First-principles data

Neutral Pb_{Se} (next to 1 Cd and 2 Pb) in triclinic CdPbSeTe [P1] (36-atom cell, from the pure elements) was studied in HSE (remark: doubtful: it includes the strain energy of another functional's geometry), where its defect formation energy equals 2.1 eV.
Neutral V_{C} (next to 4 Hf and 2 Ti) in tetragonal Ti4HfC5 [I4/mmm] (50-atom cell, from the pure elements) was studied in r²SCAN, where its defect formation energy equals 0.9 eV.
Neutral V_{Zr} (site 3 of 3) in trigonal Zr3HfSb2As2 [P3m1] (32-atom cell, from the pure elements) was studied in rev-vdW-DF2 (remark: doubtful: it includes the strain energy of another functional's geometry), where its defect formation energy equals 2.7 eV.
Within PET-OMat-S (machine-learned potential), a neutral H interstitial in Y3Sc2In2N7 [R3m] (42-atom cell, from the pure elements) is found to have a defect formation energy of 0.7 eV.